{"formula": "α-cristobalite SiO2(101) with 4.9 single silanols per nm²", "case": "band of the C-O stretch of CO bonded to Mo (the higher in wavenumber of 2 such; one mode per cell) at the reacting site after the step Mo(CO)6 → Mo(CO)5* + CO, 1.6 nm² cell", "xc": "r2SCAN+rVV10", "remark": "such values missed their lab check in r2SCAN+rVV10; the product may have lower forms", "harmonic frequency [1/cm]": 2137, "harmonic freq. (deuterated, H → D) [1/cm]": 2136}
{"formula": "InGaZnO4 with an amorphous structure", "case": "Zn atom (bonded to 5 O; 3.61 Å from the defect) at interstitial H (charge -1; as H on metal; nearest metals Zn at 1.7 Å, In at 1.9 Å, Zn at 2.4 Å, In at 3.1 Å and Ga at 3.5 Å)", "xc": "r²SCAN", "remark": "not checked against measurements; a learned potential made the glass; usually not the lowest form at this charge; without the cell's charged background, about 0.2 eV higher per unit of positive charge; with the core hole its sign may differ", "initial-state Zn 1s core-level binding energy shift relative to the Zn average in the defect-free film [eV]": -0.28, "defect-induced initial-state shift in the Zn 1s binding energy of the same atom [eV]": -0.12}